Calculated properties

Al(CH3CH(CH3)O)(N(CH3)2)2 adsorbed on Al-terminated γ-TiAl(110)
functional: r2SCAN+rVV10//rev-vdW-DF2
remark: the same calculation in rev-vdW-DF2 missed its lab check on binding energies; the slab's lower magnetic state isn't used
Gibbs adsorption energy within the harmonic approximation at 200 °C and 10 Pa: -1.60 eV
Gibbs adsorption energy within the harmonic approximation at 300 °C and 10 Pa: -1.25 eV
Gibbs adsorption energy within the harmonic approximation at 400 °C and 10 Pa: -0.89 eV

MoO2I(ads) on Mo(321)
functional: r2SCAN+rVV10//rev-vdW-DF2
remark: the same calculation in rev-vdW-DF2 missed its lab check on binding energies; some starts fell apart, so it may be short-lived
Gibbs adsorption energy within the harmonic approximation at 200 °C and 10 Pa: -5.91 eV
Gibbs adsorption energy within the harmonic approximation at 300 °C and 10 Pa: -5.61 eV
Gibbs adsorption energy within the harmonic approximation at 400 °C and 10 Pa: -5.31 eV

AlH(CH3)2 adsorbate on the Al/Sc-terminated Al3Sc(111) facet
functional: optB88-vdW//rev-vdW-DF2
remark: the same calculation in rev-vdW-DF2 missed its lab check on binding energies; some starts fell apart, so it may be short-lived
Gibbs adsorption energy within the harmonic approximation at 200 °C and 10 Pa: -0.28 eV
Gibbs adsorption energy within the harmonic approximation at 300 °C and 10 Pa: -0.01 eV
Gibbs adsorption energy within the harmonic approximation at 400 °C and 10 Pa: 0.25 eV

CH3NH2 adsorbed on the (10-12) facet of NbSi2 with Si as the terminating layer
functional: r2SCAN+rVV10//rev-vdW-DF2
remark: the same calculation in rev-vdW-DF2 missed its lab check on binding energies; the surface itself rearranges
Gibbs adsorption energy within the harmonic approximation at 200 °C and 10 Pa: 0.02 eV
Gibbs adsorption energy within the harmonic approximation at 300 °C and 10 Pa: 0.27 eV
Gibbs adsorption energy within the harmonic approximation at 400 °C and 10 Pa: 0.52 eV

CH3CHNCH3 adsorbed on Al/Rh-terminated RhAl(110)
functional: optB88-vdW//rev-vdW-DF2
remark: the same calculation in rev-vdW-DF2 missed its lab check on binding energies
Gibbs adsorption energy within the harmonic approximation at 200 °C and 10 Pa: 0.26 eV
Gibbs adsorption energy within the harmonic approximation at 300 °C and 10 Pa: 0.54 eV
Gibbs adsorption energy within the harmonic approximation at 400 °C and 10 Pa: 0.83 eV

MoOI2 adsorbed on the (110) facet of Mo3Si with Si as the terminating layer
functional: r2SCAN+rVV10//rev-vdW-DF2
remark: the same calculation in rev-vdW-DF2 missed its lab check on binding energies
Gibbs adsorption energy within the harmonic approximation at 200 °C and 10 Pa: -3.14 eV
Gibbs adsorption energy within the harmonic approximation at 300 °C and 10 Pa: -2.82 eV
Gibbs adsorption energy within the harmonic approximation at 400 °C and 10 Pa: -2.52 eV

CH3Cl adsorbed on the (110) facet of Al3Ta with Al as the terminating layer
functional: rev-vdW-DF2
remark: this method missed its lab check on binding energies
Gibbs adsorption energy within the harmonic approximation at 200 °C and 10 Pa: 0.69 eV
Gibbs adsorption energy within the harmonic approximation at 300 °C and 10 Pa: 0.89 eV
Gibbs adsorption energy within the harmonic approximation at 400 °C and 10 Pa: 1.09 eV

cyclo-C(CHCH2)CHCHCHCHCH adsorption structure on Ru(10-15)
functional: RPBE//rev-vdW-DF2
remark: the same calculation in rev-vdW-DF2 missed its lab check on binding energies
Gibbs adsorption energy within the harmonic approximation at 200 °C and 10 Pa: -0.42 eV
Gibbs adsorption energy within the harmonic approximation at 300 °C and 10 Pa: -0.11 eV
Gibbs adsorption energy within the harmonic approximation at 400 °C and 10 Pa: 0.19 eV

EtCpH adsorbed on the Rh(211) surface, EtCpH: 1-ethylcyclopentadiene
functional: r2SCAN+rVV10//rev-vdW-DF2
remark: the same calculation in rev-vdW-DF2 missed its lab check on binding energies; the slab's lower magnetic state isn't used
Gibbs adsorption energy within the harmonic approximation at 200 °C and 10 Pa: -1.94 eV
Gibbs adsorption energy within the harmonic approximation at 300 °C and 10 Pa: -1.65 eV
Gibbs adsorption energy within the harmonic approximation at 400 °C and 10 Pa: -1.36 eV

CH2CNH adsorbed on Ni-terminated δ-Ni2Si(100) (axes b < a < c)
functional: optB88-vdW//rev-vdW-DF2
remark: the same calculation in rev-vdW-DF2 missed its lab check on binding energies
Gibbs adsorption energy within the harmonic approximation at 200 °C and 10 Pa: -0.58 eV
Gibbs adsorption energy within the harmonic approximation at 300 °C and 10 Pa: -0.30 eV
Gibbs adsorption energy within the harmonic approximation at 400 °C and 10 Pa: -0.03 eV

N2H4(ads) on W(110)
functional: r2SCAN+rVV10//rev-vdW-DF2
remark: the same calculation in rev-vdW-DF2 missed its lab check on binding energies
Gibbs adsorption energy within the harmonic approximation at 200 °C and 10 Pa: -0.73 eV
Gibbs adsorption energy within the harmonic approximation at 300 °C and 10 Pa: -0.47 eV
Gibbs adsorption energy within the harmonic approximation at 400 °C and 10 Pa: -0.22 eV

O2 on Si-terminated C54-TiSi2(111)
functional: RPBE//rev-vdW-DF2
remark: the same calculation in rev-vdW-DF2 missed its lab check on binding energies; some starts fell apart, so it may be short-lived
Gibbs adsorption energy within the harmonic approximation at 200 °C and 10 Pa: -0.62 eV
Gibbs adsorption energy within the harmonic approximation at 300 °C and 10 Pa: -0.38 eV
Gibbs adsorption energy within the harmonic approximation at 400 °C and 10 Pa: -0.14 eV